Calculations on gaseous SiCl3(OSiMe3) (name: trichloro(trimethylsiloxy)silane) with binary-encounter-Bethe (BEB) theory on G0W0 levels//ωB97X-D3(BJ) (remark: not checked against measurements) yield an electron energy E_max at peak ionization cross section of 72 eV.
Calculations on the reaction Ge-S + HCl → Ge-Cl + H-S of one molecule with one Ge-S bond in a-GeS2 (for one representative 2.27 Å Ge–S bond, attacked Ge coordinated by 4 S, leaving S by 2 Ge, Ge–S–Ge angle 82°) with r2SCAN+rVV10 (remark: a learned potential made the glass; a higher saddle may lie on the way) yield a change in zero-point energy from the isolated gas molecule and empty glass to the transition state of 0.04 eV.
With harmonic transition-state theory on optB88-vdW//rev-vdW-DF2, we obtain for the SiH4* → SiH3* + H* step on PtSi(011) with Si termination, axes b < a < c, and 10.1 F per nm² preadsorbed (simulation cell of 1.58 nm² in the surface plane) (remark: the same calculation in rev-vdW-DF2 missed its lab check on clean surfaces' barriers; the layer has a lower arrangement that the search missed; the surface itself rearranges; counts from the reactant's rearranged layer; the top may be too high, as its layer is in a higher form than the reactant's; may include a further rebuilding of the surface; the barrier may be too low, as DFT didn't follow the whole path) a log10 of the unblocked reaction probability per gas-surface encounter at 300 °C (no blocking by the layer) of -10.3.
With DFT-PBEsol, we obtain for CaTiO3 perovskite, Ca site shared with 1 Bi and 1 K per 8 formula units (most stable configuration found, stress-free, Pm symmetry, pseudocubic setting (a ≤ b ≤ c)) (remark: not checked against measurements; functionals give different space groups) a lattice parameter along the a axis of 3.803 Å, a b lattice parameter of 3.844 Å, a c-axis length of 3.896 Å and a volume per f.u. of 56.95 Å³.
Calculations on a C atom (in CH3; bonded to 3 H, and to Ti of the surface) of the adsorbed product of the step AlMe2Cl → AlMeCl* + Me* on bare (100) face of TiN (θ = 0.86 nm⁻²) with PBEsol ΔSCF on r2SCAN+rVV10 geometries (remark: its lab check passed, but had no case like this; the program warned about the relaxation's electronic state; the product may have lower forms) yield a C 1s BE (vs. EF, one-point calibration to experiment) of 282.92 eV.
With DFT (r2SCAN), we obtain for the F-43m ZnTe host with antimony incorporated at 1.56% of the tellurium lattice positions (2.8×10²⁰ cm⁻³) (periodically arranged neutral impurities, cell dimensions from r2SCAN+rVV10 for the undoped crystal, no spin-orbit interaction) (remark: not checked against measurements) a VBM position above EF of 0.089 eV and a distance of the Fermi level below the bottom of the conduction band of 1.869 eV.
Calculations on F-43m GaSb with [S_Sb] = 1.1×10²¹ cm⁻³ (6.25% of Sb sites) (periodically arranged neutral impurities, cell dimensions from r2SCAN+rVV10 for the undoped crystal, no spin-orbit interaction) with DFT (r2SCAN) (remark: not checked against measurements) yield a change in VBM energy due to doping, with the host atom cores as reference of -0.160 eV, an unfolded spectral weight of the valence band maximum of 91 %, a S contribution to the valence band maximum of 2.0 %, a ΔEC on doping (host-core aligned) of -0.474 eV, a conduction-band-edge spectral weight after doping of 81 % and a S-projected weight of the conduction-band edge of 4.5 %.
With DD-PBE0 on HSE06 geometries, we obtain for a substitutional In impurity at the Sn site in tetragonal rutile SnO2 (charge 0, spin 1/2, about Cs symmetry, nucleus: Sn with 6 O at 2.04 to 2.08 Å, 4.89 Å from the atom with the most spin, mean of 2 alike) a N↑ − N↓ in the atom's Voronoi cell of 0.000 electrons.
Calculations on the reaction Al(C2H5)I* → AlI* + C2H5* on Al/Cu-terminated θ-CuAl2(101) with harmonic transition-state theory on optB88-vdW//rev-vdW-DF2 (remark: the same calculation in rev-vdW-DF2 missed its lab check on barriers) yield a log10 of the rate constant of the forward reaction in s⁻¹ at 200 °C of 3.1, a log10 of the rate constant of the forward reaction in s⁻¹ at 300 °C of 4.7, a log10 of the rate constant of the forward reaction in s⁻¹ at 400 °C of 5.8 and a log10(k_rev/s⁻¹) at 300 °C, per site at unit coverages of 6.6.
Calculations on solid Ga2(NEt2)2(tBu)2Cl2 (crystal of discrete molecules packed in P-1, 1 f.u. in the primitive cell) with rev-vdW-DF2 (remark: this method missed its lab check on differences between like compounds; melting and decomposition are ignored; this method overstates metal-organics' vapor pressures, on average over tenfold; a very soft mode may overstate the entropy and pressure; this functional's sublimation energies depend on the pseudopotentials) yield a vapour pressure at 150 °C expressed as log₁₀(p/Pa) of 0.5.
Calculations on Mn on Ga's site next to Si on Ga's site in wurtzite GaN (space group P63mc) (charge +1, Cs symmetry, local vibrational mode: the 4th highest of 8, mainly a stretch of N-Si) with DFT (r2SCAN) (remark: may lie within the host's longitudinal optical band) yield a fraction of the mode's kinetic energy on one N atom 1.79 Å from the defect Si atom of 0.58, a KE(defect Si)/KE(mode) of 0.14, a fraction of the mode's kinetic energy on an N atom 1.78 Å from the defect's Si (larger fraction of 2 such atoms) of 0.05 and a proportion of the vibrational mode's kinetic energy carried by an N neighbour 1.78 Å away from the Si of the defect (lesser share of 2 such neighbours) of 0.05.
Calculations on the complex formed by a substitutional F impurity at the O site and a substitutional Hf impurity at the Si site in quartz (SiO2) (space group P3_221, No. 154) (overall spin moment 0 μB when the defect charge is +1, 1 μB when it is 0, metastable arrangement when it is +1) with DFT (r2SCAN) (remark: it has rearranged away from the named sites; one charge is never the lowest (negative U)) yield a generalised configuration coordinate offset ΔQ between the +1 and 0 charge states of 6.53 amu^½ Å and a max. atomic displacement, +1/0 of 0.80 Å.
Calculations on the reaction 1/2 S2(g) → S(surface) on initially bare Ag(111), after adsorbing 10.4 S per nm² (0.86 nm² cell) with RPBE//r2SCAN+rVV10 (remark: r2SCAN+rVV10 missed its lab check; a rebuilt layer, which a real surface needn't reach) yield a mean reaction energy between zero coverage and this coverage of -0.69 eV and an average ΔE of reaction over the coverage range from 7.0 per nm² to the present coverage of -0.57 eV.
Calculations on pyridine molecule adsorbed on bare Nb(110) (adsorbed as the whole molecule, 0.81 per square nanometre) with vdW-DF2 yield a shortest bond from adsorbate N to surface Nb of 2.12 Å.
Calculations on the reaction HCOOH* → COOH* + H* on Ir(111) precovered with 1.9 (EtCp) per nm² (1.61 nm² cell) with harmonic transition-state theory on RPBE//rev-vdW-DF2 (remark: any barrier to entering the layer is left out) yield a log10 of the unblocked reaction probability per gas-surface encounter at 300 °C (no blocking by the layer) of -12.8.
Calculations on Si on Ge's site next to a vacancy of Ge in rutile GeO2 (space group P42/mnm) (charge -3, spin 1/2, about C1 symmetry, nucleus: Ge with 6 O at 1.88 to 1.93 Å, 3.16 Å from the atom with the most spin) with hybrid DFT (HSE06) (remark: the isotropic part lacks core polarization) yield a ⁷³Ge Fermi contact hyperfine interaction of 2.06 MHz and an anisotropic ⁷³Ge hyperfine coupling constant b (A∥ = a + 2b) of -0.10 MHz.